First-principles data

(-111)-oriented monoclinic ZrO2 after surface hydroxylation (4.5 × 10¹⁴ OH/cm² in bridging sites), surface Zr atom (bonded to 6 O, and to O of the adsorbate; 1.3 Å below the adsorbate-free surface's top heavy atom) beside intact adsorbed H2O, surface concentration Γ = 0.75 nm⁻² | HSE06 ΔSCF on r²SCAN+rVV10 geometries (remark: its lab check passed, but had no case like this; its calibration, in a metal, may not carry over; a bond of the surface opens; less sure for a transition metal in a compound) | Zr 3d5/2 core ionization energy (relative to the vacuum level of the surface with no adsorbate, calibrated using one experimental peak): 186.48 eV